Computed values

When the reaction C4H9S* → C4H8 + SH* at a full inhibitor layer of butanethiol (bound by BuSH → C4H9S* + ½ H2; 5.7 per nm²) on clean iridium (111) surface (1.59 nm² surface unit cell) is calculated with r²SCAN+rVV10 (remark: a structure isn't fully relaxed), the H-S distance at the transition state (a bond that the reaction forms) is 1.61 Å, the S-C distance at the transition state (a bond that the reaction breaks) is 3.46 Å, the C-H distance at the transition state (a bond that the reaction breaks) is 1.37 Å and the lower bound on the transition state's imaginary frequency is 678 cm-1.